Ta4C2PS (P-6m2) | DFT-r2SCAN | abs. cross section per particle volume (small sphere in water, 400–700 nm): 19 μm²/μm³ | abs. cross section per particle volume (small sphere in water, 700–1350 nm): 3.8 μm²/μm³
NbPdP2 (Pnma) | DFT-r2SCAN | abs. cross section per particle volume (small sphere in water, 400–700 nm): 12 μm²/μm³ | abs. cross section per particle volume (small sphere in water, 700–1350 nm): 4.3 μm²/μm³
Ca3Ag2Zn4 (C2/m) | DFT-r2SCAN | abs. cross section per particle volume (small sphere in water, 400–700 nm): 25 μm²/μm³ | abs. cross section per particle volume (small sphere in water, 700–1350 nm): 5.0 μm²/μm³
CaIr (P6_3/mmc) | DFT-r2SCAN | abs. cross section per particle volume (small sphere in water, 400–700 nm): 8.5 μm²/μm³ | abs. cross section per particle volume (small sphere in water, 700–1350 nm): 5.5 μm²/μm³